DFT results

Compound	Symmetry	Case	Theory	Remark	Result
In-Ga-Zn oxide (amorphous, 1:2:1 metal atomic ratio)	-	O atom (bonded to 2 Ga and 1 Zn; to 1 In, 2 Ga and 1 Zn without the defect; 3.04 Å from the defect) at interstitial H (charge -1; as H on metal; nearest metals Zn at 1.6 Å, In at 1.9 Å, Ga at 2.8 Å, In at 2.9 Å and In at 2.9 Å)	r²SCAN	such values missed their lab check; a learned potential made the glass; usually not the lowest form at this charge	¹⁷O quadrupolar coupling constant C_Q 4.44 MHz; asymmetry parameter η of the electric field gradient tensor 0.42
ZrSiO4	I4_1/amd, tetragonal	hydrogen hopping between interstitial positions, path: the lowest for long-range travel along one line, charge +1	r²SCAN	not checked against measurements	ΔP_min, lowest principal value of the transition-state elastic dipole tensor less the orientational average of the ground-state one (P > 0 for expansion) -1.7 eV; intermediate principal component of the activation elastic dipole, saddle point minus orientation-averaged ground state (positive if it expands the crystal) -0.6 eV; ΔP_max, largest principal elastic dipole of the transition state after subtracting the orientation-averaged ground-state dipole (positive for dilatation of the crystal) 2.0 eV